First-principles data

## SrSe₂O₅ (space group P1̄, #2)
r²SCAN+rVV10 results
V/N: 15.5 Å³/atom

## WCdSr₂O₆ (space group R3̄, #148)
r²SCAN results
V/N: 13.7 Å³/atom

## Ru2TaSi (space group Fm-3m)
GGA-PBE results
V/N: 14.4 Å³/atom

## Ba4CuFe3O12 (space group Im-3m)
r²SCAN+U results
V/N: 12.4 Å³/atom

## HfLuSbO₆ (space group P2/c, #13)
r²SCANh results
V/N: 11.6 Å³/atom

## CsNa3Th2F12 (space group P-3)
r²SCAN results
V/N: 15.1 Å³/atom

## VFe₂O₄ (space group Imma, #74)
r²SCAN results
V/N: 10.5 Å³/atom

## OsHfB (space group Pnma, #62)
r²SCAN results
V/N: 13.3 Å³/atom